Computed values

Within PBEsol, Cs4 O4 Ru1 (010) (space group C2/m, monoclinic) (9.9 Å film) is found to have a maximum site-projected spin moment of 1.102 μB. Cr1 H1 O2 (space group Cc, monoclinic) was studied in optB86b-vdW+U, where its maximum site-projected spin moment equals 2.966 μB. Ni3 Pd1 (space group R-3m, rhombohedral) was studied in HSE06 (remark: doubtful: the run may have ended in a false, metastable or unconverged electronic or spin state), where its maximum site-projected spin moment equals 1.078 μB. Cs2TlTiCl6 (space group R-3) was studied in r2SCAN+rVV10, where its maximum site-projected spin moment equals 0.870 μB. A sheet of Ag2RuBr6 (space group R-3) (1 layer) was studied in BEEF-vdW, where its maximum site-projected spin moment equals 1.246 μB. Na2NiVF7 (space group Imma) was studied in r2SCAN (remark: not the ground state), where its maximum site-projected spin moment equals 1.753 μB. Cr1 Cs2 I6 In1 (space group Fm-3m, cubic) was studied in HSE06 (remark: not the ground state), where its maximum site-projected spin moment equals 3.285 μB. Co2 Cu5 (11-20) (space group R-3m, rhombohedral) (3.7 Å film) was studied in r2SCAN, where its maximum site-projected spin moment equals 2.079 μB. Within r2SCAN, Gd1 K1 S2 (space group R-3m, rhombohedral) is found to have a maximum site-projected spin moment of 7.003 μB. Within r2SCAN, the (001) surface of ScVO3 (space group Pnma) (5.0 Å film) (remark: doubtful: the result may have an error that comes from the set-up or the analysis) is found to have a maximum site-projected spin moment of 1.496 μB. V_P⁰ (site 3 of 4) in Al2 B1 In1 P4 (space group Cm, monoclinic) (32-atom cell) was studied in r2SCAN, where its maximum site-projected spin moment equals 0.185 μB. Within rev-vdW-DF2, Mo_P (site 2 of 2) in Ca1 N4 P2 (space group Cc, monoclinic) (1 in 8) (remark: doubtful: differences from other cells or methods may come from unequal k-meshes, smearings or other settings) is found to have a maximum site-projected spin moment of 0.659 μB. Cr1 Li1 Se2 (11-20) (space group R-3m, rhombohedral) (11.0 Å film) was studied in HISS, where its maximum site-projected spin moment equals 3.243 μB. Within r2SCAN, MnTiF6 (space group Fm-3m) is found to have a maximum site-projected spin moment of 4.404 μB. Within PBEsol, Lu substituting for V in Ba3V2O8 (space group R-3m) (1 in 4) (remark: doubtful: two programs disagree under PBEsol) is found to have a maximum site-projected spin moment of 0.519 μB. Br14 Cs6 Li9 S1 (space group Cm, monoclinic) was studied in PBEsol+SOC, where its maximum site-projected spin moment equals 0.427 μB and its maximum absolute local orbital moment equals 0.013 μB.